Calculated properties

With DD-r2SCAN, we obtain for an Al_Si-Zr_Si pair in alpha-quartz SiO2 (overall spin moment 2 μB when the defect charge is +1, 1 μB when it is 0, metastable arrangement when it is +1) (remark: the same atoms are lower as another defect; such values missed their lab check) a vertical emission energy if radiative (electron capture at charge +1) of 7.23 eV, a vertical photoionization energy (electron release from charge 0) of 10.36 eV, a vertical emission energy if radiative (hole capture at charge 0) of 0.22 eV and a vertical photoionization energy (hole release from charge +1) of 3.35 eV.

With HSE06 hybrid DFT, we obtain for C on O's site next to interstitial H in HfZrO4 (Pc) (on the O site with 2 Hf + 2 Zr neighbours at a mean 2.19 Å, net spin 1 μB at charge -2 and 0 μB at charge -3, in a metastable form at charge -2) (remark: one charge is never the lowest (negative U); the host also self-traps holes; such energies were too low in their lab check) a vertical emission energy if radiative (hole capture at charge -3) of 1.99 eV and a vertical photoionization energy (hole release from charge -2) of 3.93 eV.

Calculations on a C_O-La_Hf pair in m-HfO2 (O sublattice position coordinated by 4 Hf atoms, mean separation 2.20 Å, total spin magnetization 0 μB (charge state -1), 1 μB (charge state -2), metastable state of the -2 defect) with HISS (remark: a lower electronic state was found; the host also self-traps holes; such values missed their lab check) yield a vertical emission energy if radiative (hole capture at charge -2) of 2.35 eV.

With HSE06 hybrid DFT, we obtain for a Ca_Ga-S_N pair in GaN (N↑ − N↓ equivalent to 1 μB at q = +1 and 0 μB at q = 0) (remark: such energies were too low in their lab check) a vertical emission energy if radiative (electron capture at charge +1) of 2.31 eV and a vertical photoionization energy (hole release from charge +1) of 0.90 eV.

With DD-r2SCAN, we obtain for Ag on Ga's site in zinc-blende GaAs (F-43m) (net spin 2 μB at charge 0 and 1 μB at charge -1) (remark: such values missed their lab check) a vertical emission energy if radiative (electron capture at charge 0) of 0.91 eV, a vertical photoionization energy (electron release from charge -1) of 1.08 eV, a vertical emission energy if radiative (hole capture at charge -1) of 0.27 eV and a vertical photoionization energy (hole release from charge 0) of 0.44 eV.

With DD-r2SCAN, we obtain for Ga on Si's site next to interstitial Mn in diamond cubic Si (Fd-3m) (net spin 5 μB at charge +1 and 4 μB at charge 0) (remark: such values missed their lab check) a vertical emission energy if radiative (electron capture at charge +1) of 0.30 eV, a vertical photoionization energy (electron release from charge 0) of 0.45 eV, a vertical emission energy if radiative (hole capture at charge 0) of 0.70 eV and a vertical photoionization energy (hole release from charge +1) of 0.85 eV.

Calculations on vanadium incorporated on the silicon sublattice in 3C-SiC (F-43m, cubic) (N↑ − N↓ equivalent to 1 μB at q = 0 and 2 μB at q = -1) with DD-r2SCAN (remark: such values missed their lab check) yield a vertical emission energy if radiative (electron capture at charge 0) of 0.09 eV, a vertical photoionization energy (electron release from charge -1) of 0.83 eV, a vertical emission energy if radiative (hole capture at charge -1) of 1.78 eV and a vertical photoionization energy (hole release from charge 0) of 2.51 eV.

With DD-r2SCAN, we obtain for a La_Al-v_O pair in sapphire (Al2O3) (overall spin moment 0 μB when the defect charge is +2, 1 μB when it is +1, metastable arrangement when it is +1) (remark: such values missed their lab check) a vertical emission energy if radiative (electron capture at charge +2) of 3.28 eV, a vertical photoionization energy (electron release from charge +1) of 6.32 eV, a vertical emission energy if radiative (hole capture at charge +1) of 3.83 eV and a vertical photoionization energy (hole release from charge +2) of 6.87 eV.